Q: What does r2SCAN+rVV10 give for rhombohedral Tl2AgSn3S8 (R3m)?
A: The magnetisation is 0.031 T and the spin polarisation at Fermi level is -95 %.